Calculated properties

monoclinic V$_{3}$Fe$_{7}$O$_{16}$ (Cm); r2SCAN+U; ΔE$_{f}$ -1.9 eV per atom